{"compound": "HI adsorbed on the clean, buckled-dimer Si(100)-p(2×2) surface", "system": "undissociated, 0.85 molecules/nm²", "method": "r²SCAN+rVV10", "remark": "at best metastable, as a reacted form is lower in r2SCAN+rVV10", "minimum non-bonding separation of adsorbate I from surface Si [Å]": 3.43, "largest change in I–H bond distance upon adsorption [Å]": 0.022}